1. HfAuZnIn [F-43m]: PET-OMAD-S (machine-learned potential) formation enthalpy -0.22 eV atom⁻¹
2. YLuAl2O6 [R-3]: DFT (LDA) direction-averaged hole mass mh (harmonic mean) 1.217 m₀
3. TiNbMoAl [P4mm], +5.4% shear strain between [001] and [110]: SevenNet-0 (machine-learned potential) lowest optical-branch frequency at the BZ center (negative for an imaginary mode) 121.9 cm-1
4. Ca3Sn [Pm-3m]: DFT-r2SCAN (remark: without LO-TO splitting) highest Γ-point phonon frequency 223 cm-1